{"formula": "Ir(CH2CHCH2)3(a) → Ir(CH2CHCH2)2(a) + CH2CHCH2(a) on oxygen-precovered iridium (111) at 7.4 O nm⁻²", "case": "1.61 nm² cell", "xc": "optB88-vdW//rev-vdW-DF2", "remark": "the same calculation in rev-vdW-DF2 missed its lab check on clean surfaces' barriers", "E_a from the adsorbed reactant [eV]": 0.36}
{"formula": "one S atom on freestanding h-BN monolayer with a 4-atom nanopore (one B and its 3 nearest neighbours missing)", "xc": "transition-state theory on RPBE-D3(0) on r2SCAN+rVV10 geometries", "remark": "not checked against measurements; bonds of the sheet break open; only between two bound sites, not for getting free; leaving the opening costs more; rough, by a factor of ten or more; no tunnelling", "log10 of the rate constant in s⁻¹ for crossing the barrier through the sheet from the landing site at 25 °C": 1.0, "log10 of the rate constant in s⁻¹ for crossing the barrier through the sheet from the landing site at 400 °C": 7.5}
{"formula": "a-InGaZnO (In:Ga:Zn = 2:1:2)", "case": "O atom (bonded to 2 In and 1 Zn; 2.03 Å from the defect) at interstitial H (charge -1; as a hydroxyl; nearest metals Zn at 2.4 Å, In at 2.5 Å, Zn at 2.7 Å, In at 2.9 Å and In at 3.0 Å)", "xc": "LAK on r2SCAN geometries", "remark": "such values missed their lab check; a learned potential made the glass; it may ionize in a larger cell; metals trap two of the electrons, and in HSE06 such forms are almost never as stable as charge +1", "oxygen-17 quadrupolar coupling C_Q [MHz]": 4.89}
{"formula": "bilayer of GaSe-type GaInS2 (S-In-Ga-S from the bottom) on HfSe2 in AbC BaaB stacking", "case": "sites lettered from the bottom, anions in capitals, strained to a common lattice", "xc": "r2SCAN+rVV10", "remark": "not checked against measurements", "E_VBM(Γ) − E_vac (top side) [eV]": -5.518, "layer-projected weight of the valence band maximum (VBM) on layer 1 from the bottom [%]": 100, "layer-projected weight of the valence band maximum (VBM) on layer 2 from the bottom [%]": 0.00, "vacuum-aligned CBM at M (top-side vacuum reference) [eV]": -4.673, "projected weight of the lowest-energy conduction band state on layer 1 from the bottom [%]": 99, "projected weight of the lowest-energy conduction band state on layer 2 from the bottom [%]": 1}
{"formula": "Al8SbAs7", "sg": "F-43m", "case": "interstitial Li, an ordered alloy, with the pure elements as reservoirs", "xc": "r2SCAN with HSE06 band edges", "remark": "a lower state may be missing; not checked against measurements", "midgap formation energy [eV]": -0.58, "stable charge state q at midgap E_F [e]": 1}
{"formula": "gaseous ZrF2(NMe2)", "case": "name: (dimethylamido)difluorozirconium", "xc": "G0W0@ωB97X-D3(BJ)//ωB97X-D3(BJ)", "remark": "not checked against measurements", "ionisation energy of occupied level 7, counted from the highest, degenerate levels grouped [eV]": 14.4, "ionisation energy of occupied level 8, counted from the highest, degenerate levels grouped [eV]": 14.7, "ionisation energy of occupied level 9, counted from the highest, degenerate levels grouped [eV]": 15.2, "ionisation energy of occupied level 10, counted from the highest, degenerate levels grouped [eV]": 15.7, "ionisation energy of occupied level 11, counted from the highest, degenerate levels grouped [eV]": 16.0, "ionisation energy of occupied level 12, counted from the highest, degenerate levels grouped [eV]": 16.3}
{"formula": "cubic lanthana", "case": "Cl_O defect", "xc": "r²SCAN", "nearest-neighbour Cl–La distance, charge state +1 [Å]": 2.73, "off-centre displacement of the Cl atom at charge +1 [Å]": 0.43}
{"formula": "elementary step CH3N(CH2)CH2* → CH2NCH2* + CH3* over Al/Cu-terminated η2-CuAl(001) with lattice axes ordered b < c < a", "xc": "harmonic transition-state theory on rev-vdW-DF2", "remark": "this method missed its lab check on barriers; a stray imaginary mode, so a lower structure may lie near", "log10(k_f/s⁻¹) at 200 °C": -3.8, "log10(k_f/s⁻¹) at 300 °C": -0.6, "log10(k_f/s⁻¹) at 400 °C": 1.7, "log₁₀(k_−1/s⁻¹), reverse step, per site with θ = 1 for each reacting adsorbate, T = 300 °C": -5.8}
{"formula": "rutile TiO2 supercell (16 formula units) containing 2 interstitial H plus 1 Zn substituting for Ti", "case": "lowest arrangement found, stress-free, space group P-1, the ideal rutile cell's axes a ≤ b, single domain at 0 K and fixed strain", "xc": "LDA", "remark": "the same calculation in r2SCAN+rVV10 missed its lab check; the rutile cell can't hold a distortion that may lower it; functionals disagree over twofold along one direction; functionals disagree on whether it's polar; undoped rutile TiO2 comes out much too soft", "min. principal dielectric constant (static)": 86.7, "middle eigenvalue of ε_static": 113, "static dielectric constant ε_s (largest principal component)": 213}
{"formula": "gas-phase dissociation WCl5(OtBu) → WCl5 + OtBu", "xc": "r2SCAN-D4//ωB97X-D3(BJ)", "remark": "not checked against measurements", "dissociation energy at 0 K [eV]": 3.13}
{"formula": "C (carbon)", "sg": "Fd-3m, No. 227", "case": "Mo_C defect, charge +1, spin 1/2, about C2v symmetry, nucleus: Mo with 12 C at 1.85 to 2.57 Å, part of the defect and with the most spin", "xc": "HSE", "net unpaired spin inside the atomic Voronoi polyhedron [electrons]": 0.761, "s-projected spin magnetization within the atom's PAW sphere [electrons]": 0.005, "p-projected spin magnetization within the atom's PAW sphere [electrons]": -0.004, "d-orbital spin population in the atom's PAW sphere [electrons]": 0.708}
{"formula": "NiSi (nickel monosilicide)", "sg": "Pnma, No. 62", "case": "Ir_Si defect, rich limits set by the pure elements or spontaneous vacancies, ignoring other compounds", "xc": "optB86b-vdW on r2SCAN geometries", "remark": "not checked against measurements", "dissolution energy of Ir from bulk Ir (Ni-rich) [eV]": 1.10, "dissolution energy of Ir from bulk Ir (Si-rich) [eV]": 2.08}
{"formula": "a-InGaZnO (In:Ga:Zn = 1:4:1)", "case": "Ga atom (bonded to 4 O; 2.80 Å from the defect) at interstitial H (charge -1; as H on metal; nearest metals In at 1.9 Å, In at 2.1 Å, Ga at 2.8 Å, In at 3.0 Å and Ga at 3.0 Å)", "xc": "LAK on r2SCAN geometries", "remark": "such values missed their lab check; a learned potential made the glass; usually not the lowest form at this charge", "gallium-71 quadrupolar coupling C_Q [MHz]": 11.2}
{"formula": "VSi2 (vanadium disilicide)", "sg": "P6_222, No. 180", "case": "V_Si–He complex, He next to 7 Si and 5 V", "xc": "PBEsol on rescaled r2SCAN geometries", "remark": "not checked against measurements", "interstitial He–vacancy binding energy without zero-point correction (positive = attractive) [eV]": 3.04, "energy released when the vacancy captures an interstitial He atom (positive if exothermic, with r²SCAN zero-point correction) [eV]": 3.08}
{"formula": "amorphous In-Ga oxide (In:Ga = 1:2)", "case": "O atom (bonded to 3 Ga; 2.79 Å from the defect) at an O vacancy holding one H (charge -1; as H on metal; the missing O was bonded to 1 In and 3 Ga; nearest metals Ga at 1.4 Å, Ga at 2.0 Å, Ga at 2.3 Å, In at 3.1 Å and Ga at 3.3 Å)", "xc": "r²SCAN", "remark": "not checked against measurements; a learned potential made the glass; metals trap two of the electrons, and in HSE06 such forms are almost never as stable as charge +1; without the cell's charged background, about 0.2 eV higher per unit of positive charge; with the core hole its sign may differ", "O 1s XPS binding energy shift (initial-state approximation) referenced to the mean of all O sites in the defect-free film [eV]": -0.41, "defect-induced initial-state shift in the O 1s binding energy of the same atom [eV]": -0.05}
{"formula": "product complex for the gas-phase ligand-exchange reaction Ta(CH3)2Cl3 + Al(CH3)3 → Ta(CH3)3Cl2 + Al(CH3)2Cl", "case": "singlet", "xc": "ωB97M-V//ωB97X-D3(BJ)", "remark": "not checked against measurements", "H − H(separated reactants) at 298 K [kJ mol⁻¹]": -75.7}
{"formula": "4H-silicon carbide", "sg": "P6_3mc, No. 186", "case": "Al_Si-F_i associate, 4H polytype, charge 0, on the Si site with 4 C at 1.88 to 1.89 Å", "xc": "r²SCAN", "net atomic charge from Bader analysis for one C atom 3.2 Å from the center of the defect [e]": -2.77, "mean QTAIM charge q(Si) of 2 atoms 3.3 Å from the centre of the defect [e]": 2.74, "mean QTAIM charge q(C) of 2 atoms 3.4 Å from the centre of the defect [e]": -2.71, "net atomic charge from Bader analysis for one Si atom 5.1 Å from the center of the defect [e]": 2.72}
{"formula": "HfO2", "sg": "Pca21", "case": "Mg on Hf's site next to Si on Hf's site, charge -3, spin 1/2, about C1 symmetry, nucleus: O with 1 Si at 1.67 Å, 1 Mg at 2.11 Å and 1 Hf at 2.14 Å, 1.67 Å from the atom with the most spin", "xc": "r2SCAN on HSE06 geometries", "remark": "the electron may be partly the host's own", "net unpaired spin inside the atomic Voronoi polyhedron [electrons]": 0.055}
{"formula": "pre-reactive complex for gas-phase ligand exchange between SnH3Cl and BH3 to form SnH4 and BH2Cl", "case": "singlet", "xc": "r2SCAN-D4//ωB97X-D3(BJ)", "remark": "not checked against measurements", "H − H(separated reactants) at 298 K [kJ mol⁻¹]": -76.6}
{"formula": "MgF2 (magnesium fluoride)", "sg": "P4_2/mnm, No. 136", "case": "rutile-type structure, in tension along [100], other stresses relaxed", "xc": "r²SCAN", "relative change in volume ΔV/V_0 under 15% tensile strain [%]": 4.0, "relative change in volume ΔV/V_0 under 17.5% tensile strain [%]": 4.9, "relative change in volume ΔV/V_0 under 20% tensile strain [%]": 5.9, "relative change in volume ΔV/V_0 under 22.5% tensile strain [%]": 6.9, "relative change in volume ΔV/V_0 under 25% tensile strain [%]": 8.0, "relative change in volume ΔV/V_0 under 27.5% tensile strain [%]": 9.2}
{"formula": "Ni-site Ti in amorphous Ni55W45", "case": "mean over sites", "xc": "r²SCAN", "remark": "a learned potential made the glass", "Ti Bader charge [e]": 1.30, "volume assigned to titanium by Bader partitioning of the charge density [Å^3]": 9.2, "magnetic moment on Ti [μB]": 0, "first-neighbour distance of the Ti atom [Å]": 2.37}
{"formula": "amorphous In-Zn oxide (In:Zn = 1:2)", "case": "O atom (of a hydroxyl; neighbours Zn at 1.96 Å (which has 4 O), Zn at 2.18 Å (5 O), In at 2.28 Å (6 O); H at 1.000 Å; 1.0 Å from the defect) at interstitial H (charge -1; as a hydroxyl; nearest metals Zn at 2.5 Å, Zn at 2.7 Å, In at 2.8 Å, Zn at 2.8 Å and In at 3.1 Å)", "xc": "r²SCAN", "remark": "not checked against measurements; a learned potential made the glass; it may ionize in a larger cell; metals trap two of the electrons, and in HSE06 such forms are almost never as stable as charge +1; includes a lasting rearrangement of the glass; without the cell's charged background, about 0.2 eV higher per unit of positive charge; with the core hole its sign may differ", "O 1s XPS binding energy shift (initial-state approximation) referenced to the mean of all O sites in the defect-free film [eV]": 0.55, "defect-induced initial-state shift in the O 1s binding energy of the same atom [eV]": 0.17}
{"formula": "rupture of the Si–N linkage of SiF3–NHSiH3 (a molecular model of silicon nitride) on reaction with the F⁻ ion in water", "case": "6 further explicit waters, etchant at 1 mol/L, associative path", "xc": "ωB97M-V/SMD//B3LYP-D4", "remark": "this method missed its lab check", "electronic energy change on forming the reactant complex from the isolated reactants [kJ mol⁻¹]": -40.3, "electronic energy of the Si–F bond-forming first transition state with respect to the separated reactants [kJ mol⁻¹]": -30.7, "electronic energy of adduct IM1 with respect to the separated reactants [kJ mol⁻¹]": -100.8, "second-transition-state electronic energy ΔE measured from the isolated reactants (Si–O bond making) [kJ mol⁻¹]": -71.1, "ΔE_el(separated reactants → adduct IM2) [kJ mol⁻¹]": -80.5, "relative electronic energy of TS3 (H transfer, separated reactants set to zero) [kJ mol⁻¹]": -61.9}
{"formula": "amorphous In-Ga oxide (In:Ga = 2:1)", "case": "O atom (bonded to 2 In and 2 Ga; 2.91 Å from the defect) at an O vacancy holding one H (charge -1; as H on metal; the missing O was bonded to 1 In and 2 Ga; nearest metals Ga at 1.7 Å, Ga at 1.9 Å, In at 1.9 Å, In at 3.2 Å and In at 3.3 Å)", "xc": "HSE06 on r2SCAN geometries", "remark": "such values missed their lab check; a learned potential made the glass; it may ionize in a larger cell; metals trap two of the electrons, and in HSE06 such forms are almost never as stable as charge +1", "oxygen-17 quadrupolar coupling C_Q [MHz]": 1.89}
{"formula": "TS of Mo–O bond cleavage by OH⁻ in water, for the MoO2(OH)–OMoO2OH cluster model of MoO3", "case": "1 further explicit water, etchant at 1 mol/L, hydrolysis; at this point: Mo-O breaks", "xc": "ωB97M-V/SMD//B3LYP-D4", "Wiberg bond order between the central Mo and the leaving O": 0.07, "charge of the central Mo in Knizia's intrinsic atomic orbital scheme [e]": 1.94, "q_IAO(leaving O) [e]": -0.78}
{"formula": "bixbyite indium(III) oxide", "sg": "Ia-3, No. 206", "case": "Mg_In-V_In associate, on the In site with 6 O neighbours at a mean 2.18 Å and the In site with 6 O neighbours at a mean 2.19 Å, net spin 0 μB at charge -2 and 1 μB at charge -3, in a metastable form at charge -2", "xc": "HSE", "remark": "one charge is never the lowest (negative U); a lower electronic state was found; the pair isn't bound at some charges; one vibration describes it poorly; such barriers missed their lab check, and real ones can be far lower", "classical barrier to electron trapping by the defect in charge state -2, from configuration-coordinate curves [eV]": 1.21}
{"formula": "a shorted capacitor of polar (Pca21) Hf0.5Zr0.5O2 (001) between W(110) electrodes", "case": "8 cation planes thick, ordered alloy, bcc W strained to fit the film, single domain, polarization counted from cubic fluorite, with Sn in place of all the outermost cations at its top interface, polarized toward the top interface", "xc": "LDA on r2SCAN+rVV10 geometries", "remark": "not checked against measurements; an interface reacted", "change in conduction band offset at the top electrode relative to the stoichiometric interface [eV]": 0.46}
{"formula": "(101) surface of α-cristobalite SiO2 with 4.9 Q³ silanols per nm²", "case": "reaction O-SiF3* + H2O → O-SiF2(OH)* + HF (co-reactant's ligand exchange; following O-H* + SiF4 → O-SiF3* + HF; the grafted Si is bonded to one O of the surface), 1.63 nm² cell", "xc": "transition-state theory on rev-vdW-DF2//r2SCAN+rVV10", "remark": "r2SCAN+rVV10 missed its lab check on barriers; a higher saddle may lie on the way; the products lie above the transition state", "log10 of the reaction rate per free site (s⁻¹) from the gas phase at 1 Torr and 100 °C": 0.5, "log10 of the reaction rate per free site (s⁻¹) from the gas phase at 1 Torr and 200 °C": 0.4, "log10 of the reaction rate per free site (s⁻¹) from the gas phase at 1 Torr and 300 °C": 0.4, "log10 of the reaction rate per free site (s⁻¹) from the gas phase at 1 Torr and 400 °C": 0.4, "log10 of the first-order rate constant in s⁻¹ for barrier crossing from the adsorbed state at 100 °C": 3.0, "log10 of the first-order rate constant in s⁻¹ for barrier crossing from the adsorbed state at 200 °C": 4.7}
{"formula": "hexagonal germania", "case": "F_O-Si_Ge associate, charge 0, spin 1/2, about C1 symmetry, nucleus: O with 2 Ge at 1.74 to 1.75 Å, 3.37 Å from the atom with the most spin", "xc": "HSE", "remark": "this charge is never the stable one", "isotropic hyperfine parameter a for ¹⁷O [MHz]": -8.47, "anisotropic ¹⁷O hyperfine coupling constant b (A∥ = a + 2b) [MHz]": -0.67, "¹⁷O nuclear quadrupole coupling e²Qq/h [MHz]": -7.68, "η_EFG": 0.60, "net unpaired spin inside the atomic Voronoi polyhedron [electrons]": 0.010, "s-projected spin magnetization within the atom's PAW sphere [electrons]": 0.001}
{"formula": "clean Cu(110) surface", "case": "Al atom (in C2H6Al; bonded to 2 C, and to 5 Cu of the surface) of the adsorbed product of the step AlMe3 → AlMe2* + Me*, coverage 0.93 per nm²", "xc": "r2SCAN+rVV10", "remark": "the product may have lower forms", "length of the shortest aluminum–carbon bond [Å]": 1.98, "longest Al-C bond distance [Å]": 2.04, "shortest Al(adsorbate)–Cu(surface) bond length [Å]": 2.49, "distance from Al to the farthest surface Cu atom bonded to it [Å]": 2.61, "height along the surface normal, measured from the adsorbate-free slab's topmost heavy atom [Å]": 1.4}
{"formula": "HfZrO4", "sg": "Pc", "case": "Al on Zr's site next to interstitial H, polar orthorhombic phase, Hf and Zr in alternate (001) planes, charge +1, spin 1/2, about C1 symmetry, nucleus: Al with 5 O at 1.85 to 1.97 Å and 1 H at 2.13 Å, part of the defect, 2.52 Å from the atom with the most spin", "xc": "PBEsol on HSE06 geometries", "remark": "a lower, rearranged state exists", "²⁷Al C_Q [MHz]": 5.26, "net unpaired spin inside the atomic Voronoi polyhedron [electrons]": 0.000}
{"formula": "MgO", "sg": "Fm-3m", "case": "B on Mg's site next to Sc on Mg's site, charge -1, Cs symmetry, local vibrational mode: the only one, mainly a stretch of O-B", "xc": "PBEsol at r2SCAN's lattice", "remark": "its lab check passed, but had no case like this", "harmonic frequency [1/cm]": 1062}